Calculated properties

EuPdIn (P-62m) by r2SCAN → principal EFG component Vzz at the Eu site -4.55 ×10²¹ V/m², quadrupole asymmetry parameter for europium 0.90, unsigned quadrupole coupling constant (QCC) of Eu 99.4 MHz, highest NQR transition frequency for Eu 26.7 MHz, principal EFG component Vzz at the In site 0.45 ×10²¹ V/m², quadrupole asymmetry parameter for indium 0.10
Ba2Sr2Fe4O11 (Cmmm) by r2SCAN+U → principal EFG component Vzz at the Ba site -4.93 ×10²¹ V/m², quadrupole asymmetry parameter for barium 0.85, unsigned quadrupole coupling constant (QCC) of Ba 28.1 MHz, highest NQR transition frequency for Ba 15.7 MHz, principal EFG component Vzz at the Sr site -2.86 ×10²¹ V/m², quadrupole asymmetry parameter for strontium 0.20
V4CrAl (P2/m) by r2SCAN → principal EFG component Vzz at the Cr site 0.85 ×10²¹ V/m², quadrupole asymmetry parameter for chromium 0.37, unsigned quadrupole coupling constant (QCC) of Cr 3.07 MHz, highest NQR transition frequency for Cr 1.57 MHz, principal EFG component Vzz at the Al site 1.07 ×10²¹ V/m², quadrupole asymmetry parameter for aluminum 0.06
C15H19IN2O2S (P-1) by r2SCAN+rVV10 → principal EFG component Vzz at the S site 7.32 ×10²¹ V/m², quadrupole asymmetry parameter for sulfur 0.10, unsigned quadrupole coupling constant (QCC) of S 12.3 MHz, highest NQR transition frequency for S 6.15 MHz, principal EFG component Vzz at the I site 7.59 ×10²¹ V/m², quadrupole asymmetry parameter for iodine 0.69